DFT results

- 21R-SiC, at 8 GPa: GFN1-xTB (tight binding) effective mass of electrons 0.58 m_0; vs expt.: SiC (phase not stated) at ambient pressure: electron mass = 0.6 m_e (mean value)
- CdBr₂, atomically thin sheet, +1% in-plane uniaxial strain perpendicular to the shortest lattice vector: WC theoretical smallest direct gap 3.205 eV
- trigonal KMgBiI₆ (No. 149): r2SCAN+rVV10 theoretical smallest direct gap 3.116 eV
- SrTlO3 (Pm-3m), on the lattice of BaTlO3: LDA electronic DOS in a window of about ±0.2 eV centered on the Fermi energy 0.514 states/eV per atom
- monoclinic HSbSe₂ (No. 12): ωB97X theoretical smallest direct gap 5.907 eV, median optical transition energy E_med 8.714 eV
- triclinic C₈H₉NOS (No. 2), at 1.5 GPa: HISS theoretical bandgap 4.90 eV
- Nb2MoO8 (Cmm2), -3.6% uniaxial strain along [010]: PBEsol mean atomic volume 13.7 A^3/atom
- Ta2VMn3 (P63/mmc): MACE-MPA-0 (machine-learned potential) heat of formation -0.31 eV per atom
- tetragonal Ti₂FeIr₂CoAl₂ (No. 115): MVS (remark: doubtful) theoretical bandgap 0.00 eV
- wurtzite-stannite Cu₂CdGeS₄ (No. 31), +1% biaxial strain parallel to (010): r2SCAN energy difference ΔE with respect to the unstrained lattice 1.459 meV atom⁻¹, mean in-plane stress σ_∥ (positive = tensile) 1.267 GPa
- orthorhombic Cd₇HgSeTe₇ (No. 25): Stillinger-Weber (force field) mean atomic volume 33.2 A^3/atom
- tetragonal BaAgPS₄ (No. 82): PBEsol+D3 (remark: doubtful: it relaxed to a cell whose proportions differ from the given one's by over 8%) lowest zone-center optical phonon frequency (negative if imaginary) -47.41 cm⁻¹
- orthorhombic Fe₅CoPt₆ (No. 71): r2SCAN net magnetic moment μ 1.69 μB per atom
- tetragonal Pu₃Pb (No. 99): PBEsol+SOC electronic DOS in a window of about ±0.4 eV centered on the Fermi energy 3.145 states/eV per atom, largest local magnetic moment (spin contribution) 4.806 μ_B, maximum on-site orbital magnetic moment (absolute value) 2.141 μ_B
- orthorhombic AlO (No. 44), -3% biaxial strain parallel to (010): vdW-DF2 effective mass of electrons 0.81 m_0
- monoclinic CsLiCdSe₂ (No. 13): PBEsol (remark: doubtful: it relaxed to a cell whose proportions differ from the given one's by over 8%) configurational energy (I4̄m2 ordering taken as zero) 12.42 meV atom⁻¹